We ran DFT-r2SCAN on Ta incorporated on the Nb sublattice in trigonal GaNbF6 (P312) (1 of 6 replaced) (remark: doubtful: it includes the strain energy of another functional's geometry) and found that its ΔE_sub is -0.69 eV. We ran r2SCAN+rVV10 on Zn incorporated on the Al sublattice in cubic Al3Ti (1 of 24 replaced) and found that its D(E) averaged from about 0.4 eV below to about 0.4 eV above EF is 0.498 states/eV per atom. When hexagonal Ca3TeC3 (P-6m2) is calculated with MGGAC, the strong-absorption edge at α = 10 × 10⁴ cm⁻¹ is 2.466 eV, the R(589 nm) is 21.74 %, the n(589 nm) is 2.747, the k (589 nm) is 0.003, the n(193 nm) is 2.310 and the k (193 nm) is 1.338. When trigonal AlCu3(11-20) (P3m1) (slab thickness = 5.3 Å) is calculated with HISS, the work function Φ is 4.15 eV. We ran AM05 on a neutral K vacancy (next to 4 K and 6 Tl) in orthorhombic TlK (Cmce) (cell size N_atoms = 24) and found that its calculated E_gap (HOMO-LUMO) is 0.000 eV. When the (010) surface of Sc6IrAg5 (Cmmm) (14.3 Å film) is calculated with MVS, the D(E) averaged from about 0.2 eV below to about 0.2 eV above EF is 0.783 states/eV per atom. When cubic AlDy(1 1 0) (Pm-3m) (slab thickness = 5.0 Å) is calculated with PBEsol+SOC, the surface energy is 1.08 J/m². When Ga incorporated on the Nb sublattice in cubic double perovskite NbAlSr2O6 (1 of 4 replaced) is calculated with LC-ωPBE (remark: doubtful: the run may have ended in a false, metastable or unconverged electronic or spin state), the calculated largest gap near EF is 6.274 eV, the calculated E_gap (HOMO-LUMO) is 0.000 eV, the net spin magnetisation per cell is 0.500 μ_B and the maximum local spin moment is 0.049 μ_B.